## rupture of the Hf-O bond in Hf(OH)3-OTi(OH)3, a doped or mixed HfO2 cluster model, by HCl (aq), reactants plus 3 explicit H2O, preformed etchant complex conc. 1 M, incoming group attaches to the metal first
B3LYP-D4/C-PCM results
remark: this method missed its lab check; the metal has fewer neighbors than in many solids, so may react far more easily than its film; the metal may hold too few waters; ωB97M-V's barriers on metals are below measured ones; forms with a further bridge, which can be much lower, were left out
Gibbs free energy increase at 25 °C between the two points that define the ωB97M-V barrier: 82.9 kJ/mol

## monoclinic zirconium(IV) oxide (space group P21/c), O-site C, O site surrounded by 3 Zr atoms averaging 2.09 Å away, m_tot(q = +5) = 1 μB, m_tot(q = +4) = 0 μB, q = +4 not in its ground-state configuration
DD-r²SCAN results
remark: it has rearranged away from the named sites; one charge is never the lowest (negative U)
(+5/+4) thermodynamic transition level above the valence band edge: 3.05 eV
(+5/+4) thermodynamic transition level below the conduction band edge: 2.96 eV

## amorphous Zn2SiO4, reaction Si-O + NH3 → Si-NH2 + H-O of one molecule with one Si-O bond, at one 1.64 Å bond picked as typical, with the attacked Si bonded to 4 O, and the leaving O to 1 Si and 2 Zn at angles of 121° and 125° to the bond
r²SCAN on r²SCAN+rVV10 geometries results
remark: not checked against measurements; a learned potential made the glass; other bonds change too; the search is unsure in glasses with a metal
relative energy ΔE of the reactant complex (free gas + empty glass = 0): 1.14 eV

## wolfram (space group Im-3m), ordered alloy formed by replacing 1 out of every 16 W atoms with Zr, W15Zr cell in Pm-3m, no net charge
RPBE results
average lattice parameter a referred to the host unit cell: 3.212 Å